* tetragonal MoNiRu2 (P4/mmm, No. 123), Pd_Ni center, 1 in 8: r2SCAN lattice constant a 3.821 Å, length of lattice vector c 3.658 Å, avg. dopant–NN distance (12 neighbors) 2.700 Å, relative change in volume per atom 0.969 %
* tetragonal BaGe2Mg2(100) slab (I4/mmm, No. 139), 4.6 Å film: r2SCAN nearest-neighbor distance averaged over all atoms 2.732 Å, geometric slab thickness excluding atomic radii 2.831 Å, shortest nearest-neighbor distance 2.485 Å
* Mg3Zn4S5Se2 (R3m), Br substituting for Se (next to 4 Mg), 1 in 6: r2SCAN lattice constant a 3.956 Å, length of lattice vector c 68.60 Å, avg. dopant–NN distance (4 neighbors) 2.724 Å, relative change in volume per atom 1.618 %
* tetragonal Fe3MnSe4 (P-42m, No. 111), Au_Mn center, 1 in 4: rev-vdW-DF2 density of states within about 0.4 eV of the Fermi energy 0.947 states/eV per atom, spin polarisation in the vicinity of the Fermi level -28.08 %, net μ_spin per cell 4.069 Bohr magnetons, largest local magnetic moment (spin contribution) 2.458 Bohr magnetons
* Sc3ZnN (Cmcm): r2SCAN average volume per atom 17.0 Å3/atom
* tetragonal Ca4In2O(001) slab (I4_1/amd, No. 141), 20.5 Å film: LDA density of states within about 0.2 eV of the Fermi energy 0.654 states/eV per atom
* Ni2AgAl3 (P4/mmm), (110) surface, 8.1 Å film: PBEsol density of states within about 0.2 eV of the Fermi energy 0.468 states/eV per atom
* L12 Pd3Ti: PBEsol (remark: doubtful: the average over energy may be far from the value at the Fermi level itself, and can even change the other way) density of states within about 0.4 eV of the Fermi energy 0.871 states/eV per atom
* monoclinic NbSi4Ti (C2/m, No. 12): r2SCAN shortest nearest-neighbor distance 2.350 Å
* tetragonal Ba3Nb2S7 (I4/mmm, No. 139): rev-vdW-DF2 density of states within about 0.4 eV of the Fermi energy 0.271 states/eV per atom
* monoclinic Ba4CaO6Sr (C2/m, No. 12): PBEsol electron effective mass m* 0.50 m₀
* trigonal AlCNbW (P-3m1, No. 164), Al_Nb× center, 32-atom cell, from the pure elements: LDA (remark: doubtful: it includes the strain energy of another functional's geometry) E_form 1.71 eV
* MgCdS2 (Pna21), (010) surface, 12.2 Å film: r2SCAN E_surf 0.54 J/m²
* half-Heusler RuSbV(110) slab (F-43m, No. 216), 10.6 Å film: MVS E_vac − E_VBM 4.46 eV
* wolframite-type O4ScTa: HSE06 E_f -3.38 eV atom⁻¹
* orthorhombic AuBa2Cu(010) slab (Amm2, No. 38), 4.5 Å film: PBEsol work function Φ 2.35 eV